* BaGe3Pd, (100) film, slab thickness of about 9 Å: DFT (PBEsol) lattice constant a 4.533 Å, lattice constant b 10.27 Å, mean distance to the nearest neighbour 2.674 Å, height between the outermost atoms 6.951 Å
* SnAsTe3 (P-1): DFT (r2SCAN) lattice constant a 4.084 Å, lattice constant b 7.599 Å, lattice constant c 10.72 Å
* wurtzite BP, substitutional Hg on the B site, 1/36 substitution: DFT (r2SCAN) lattice constant a 3.214 Å, lattice constant c 5.349 Å, mean distance from the doped site to its 4 nearest neighbours 2.316 Å, change in volume per atom 2.455 %
* Ba2CuGa3Al4 (C222), Pb substituting for Ga (5-fold site), 1 in 9: DFT (r2SCAN) lattice constant a 6.363 Å, lattice constant b 6.376 Å, lattice constant c 11.14 Å, mean distance from the doped site to its 5 nearest neighbours 2.927 Å, change in volume per atom 2.142 %
* Co2Ni2Pd3 (R3m): DFT (PBEsol) lattice constant a 2.620 Å, lattice constant c 43.91 Å
* LaFeAl4 (Pmma), Pb substituting for Al (next to 6 Al, 2 Fe and 4 La), 1 in 16: DFT (r2SCAN) lattice constant a 7.756 Å, lattice constant b 4.088 Å, lattice constant c 7.063 Å, mean distance from the doped site to its 12 nearest neighbours 3.080 Å, change in volume per atom 2.105 %
* MgGa2SnAs4 (I-42m), Cd substituting for Ga, 1 in 10: DFT (r2SCAN) lattice constant a 5.870 Å, lattice constant c 11.76 Å, mean distance from the doped site to its 4 nearest neighbours 2.635 Å, change in volume per atom 0.969 %
* Mo2N6V3Zr (P3m1): DFT (r2SCAN) lattice constant a 2.842 Å, lattice constant c 16.55 Å
* L12 Ni3Si, substitutional Ru on the Si site, 1/8 substitution: DFT (r2SCAN) lattice constant a 3.482 Å, mean distance from the doped site to its 12 nearest neighbours 2.499 Å, change in volume per atom 1.549 %
* SrPdNiAl5 (Imm2): DFT (r2SCAN) lattice constant a 4.051 Å, lattice constant b 7.238 Å, lattice constant c 9.904 Å, density 4.433 g/cm³, mean distance to the nearest neighbour 2.517 Å, shortest distance between two atoms 2.266 Å
* Nb2Te (C2/m), substitutional I on the Te site (site 2 of 2), 1/12 substitution: DFT (r2SCAN) lattice constant a 14.76 Å, lattice constant b 3.564 Å, lattice constant c 9.573 Å, mean distance from the doped site to its 6 nearest neighbours 2.928 Å, change in volume per atom 0.187 %
* B20 AlPt, substitutional Ta on the Pt site, 1/32 substitution: DFT (r2SCAN) lattice constant a 4.894 Å, mean distance from the doped site to its 7 nearest neighbours 2.775 Å, change in volume per atom 0.910 %
* Ir8P23Sn (Pm): DFT (r2SCAN) lattice constant a 8.066 Å, lattice constant b 8.155 Å, lattice constant c 8.070 Å
* CuS4Zr2 (I4_1/amd): DFT (r2SCAN) lattice constant a 7.356 Å, lattice constant c 10.40 Å
* AlCu2Ni (R3m): DFT (r2SCAN) lattice constant a 2.624 Å, lattice constant c 24.02 Å, density 7.398 g/cm³, mean distance to the nearest neighbour 2.476 Å, shortest distance between two atoms 2.432 Å
* Ag3ScZn2 (P6_3/mmc), substitutional Hf on the Sc site, 1/6 substitution: DFT (r2SCAN) lattice constant a 4.501 Å, lattice constant c 11.74 Å, mean distance from the doped site to its 14 nearest neighbours 2.991 Å, change in volume per atom -0.146 %